Computed values

HSE06 on r2SCAN geometries gives a Zn atom (bonded to 4 O; 2.87 Å from the defect) at interstitial H (charge +1; as a hydroxyl; nearest metals Zn at 2.3 Å, Zn at 2.4 Å, Zn at 2.4 Å, Zn at 2.5 Å and Zn at 2.9 Å) in amorphous ternary oxide containing indium and zinc in a mole ratio of 1 to 5 (remark: such values missed their lab check; a learned potential made the glass; includes a lasting rearrangement of the glass) a ⁶⁷Zn NQCC (C_Q) of 12.7 MHz.

r2SCAN meta-GGA predicts that the Σ59 (7-13)[11-2] symmetric tilt grain boundary in diamond-cubic Ge has a closest Ge-Ge contact distance of 2.37 Å.

r2SCAN+rVV10 with HSE06 band edges gives Mg in an interstitial position in InSb (indium antimonide) (at the chemical-potential limit giving the lowest formation energy, Δμ(Mg) = -0.55 eV (elemental reference)) (remark: an unsure finite-size correction; a lower state may be missing; not checked against measurements) a formation energy at the VBM for charge state +2 of 0.17 eV and a formation energy (EF = Eg/2) of 0.53 eV.

r2SCAN meta-GGA predicts that an O atom (bonded to 2 In and 1 Ga; 2.68 Å from the defect) at an O vacancy holding one H (charge -1; as H on metal; the missing O was bonded to 3 In and 1 Ga; nearest metals Ga at 1.6 Å, In at 2.2 Å, In at 2.4 Å, In at 2.5 Å and Ga at 3.4 Å) in non-crystalline In–Ga–Zn oxide with [In]:[Ga]:[Zn] = 2:1:2 (remark: not checked against measurements; a learned potential made the glass; the structure isn't a minimum in HSE06; it may ionize in a larger cell; metals trap two of the electrons, and in HSE06 such forms are almost never as stable as charge +1; without the cell's charged background, about 0.2 eV higher per unit of positive charge; with the core hole its sign may differ) has an initial-state chemical shift of the O 1s binding energy from its mean in the defect-free film of -0.52 eV and an O 1s binding energy shift in the initial-state approximation, relative to the same atom without the defect of -0.01 eV.

r2SCAN+rVV10 gives a freestanding ZrO2 membrane with (010) faces and 6 cation layers, derived from the antipolar orthorhombic Pbca polymorph (Miller indices referred to a 10.1 × 5.3 × 5.1 Å cell, clean surface) (remark: not checked against measurements) an interlayer separation Δz between cation planes 1 and 2 (plane 1 at the surface, two-face average) of 2.521 Å, an interlayer separation Δz between cation planes 2 and 3 (plane 1 at the surface, two-face average) of 2.643 Å and an interlayer separation Δz between cation planes 3 and 4 (plane 1 at the surface, two-face average) of 2.639 Å.

binary-encounter-Bethe (BEB) theory on Hartree-Fock orbitals with an ωB97M-V threshold gives gaseous W(N2) (name: (dinitrogen)tungsten) (remark: not checked against measurements; its ionization threshold is unsure; Hartree-Fock's electronic state may differ from DFT's; a ground state's spin is unsure) a peak electron-impact total ionization cross section (TICS) of 8.60 Å² and an electron energy at which the ionization cross section peaks of 65 eV.

B2GP-PLYP-D3(BJ)//ωB97X-D3(BJ) predicts that the gas-phase ion-pair formation e⁻ + Mo(NtBu)F2 → Mo(NtBu)F⁺ + F⁻ + e⁻ (remark: not checked against measurements; spin-contaminated) has a thermodynamic threshold energy at 0 K of 9.47 eV.

DD-PBE0 gives a single H trapped at an O vacancy in amorphous In–Ga–O with an In:Ga cation ratio of 1:5 (remark: a learned potential made the glass; not checked against measurements) a σ over sites of the H insertion energy per atom, from H2 gas into the vacancy, empty charge state 0, filled charge state +1, EF = CBM of 0.39 eV and a σ over sites of the H insertion energy per atom, from H2 gas into the vacancy, empty charge state +2, filled charge state +1, EF = CBM of 0.63 eV.